HgIn4As4Se (R3m) by PET-OMat-S+D3(BJ) (machine-learned potential) => atomic volume 28.8 A^3/atom
BaVSe2H (P4/mmm) by r2SCAN (remark: not the ground state) => mean density of states in a window of roughly ±0.4 eV centred on E_F 0.452 states/eV per atom, largest single-site spin moment (m_max) 1.950 μ_B